First-principles data

According to PBE, a neutral N vacancy (site 3 of 4) in AlBN2 (Cm) (under -0.5% of biaxial strain in the (001) plane (on the ordered crystal's own axes), 32-atom cell) has a maximum atomic displacement in the host lattice of 0.616 Å.
According to r²SCAN, a neutral N interstitial in TaNb2N3 (P-6m2) (24-atom cell) has a maximum atomic displacement in the host lattice of 0.663 Å.